Calculated properties

Zr5HfN3(201) surface (Cmmm)
functional: r2SCAN
surface energy per unit area: 2.06 J/m^2

As4Se4 (tetraarsenic tetraselenide) (P21/c), (10-2) surface plane
functional: r²SCAN+rVV10
surface energy per unit area: 0.19 J/m^2

In2Tm13(221) surface (P-1)
functional: r2SCAN
surface energy per unit area: 1.09 J/m^2

CoLaSb2(101) surface (P4/nmm)
functional: r²SCAN+rVV10
surface energy per unit area: 0.99 J/m^2

zircon-type hafnium silicate(100) surface
functional: r2SCAN
surface energy per unit area: 1.16 J/m^2

Li12K3RbSi4O16(130) surface (I4/m)
functional: PBEsol
surface energy per unit area: 0.69 J/m^2

CuHf4Si4(20-1) surface (C2/m)
functional: r2SCAN
surface energy per unit area: 2.01 J/m^2

ZrCu4Ag (F-43m), (100) surface
functional: r²SCAN+rVV10
surface energy per unit area: 2.06 J/m^2

Co17Zr2(01-12) surface (R-3m)
functional: r2SCAN
surface energy per unit area: 2.43 J/m^2

orthorhombic Pt3Si(101) surface
functional: r2SCAN
surface energy per unit area: 1.65 J/m^2

HgSb2(100) surface (I4122)
functional: r²SCAN+rVV10
surface energy per unit area: 0.44 J/m^2

Co4ZrSc5(001) surface (P4/mmm)
functional: r2SCAN
surface energy per unit area: 1.35 J/m^2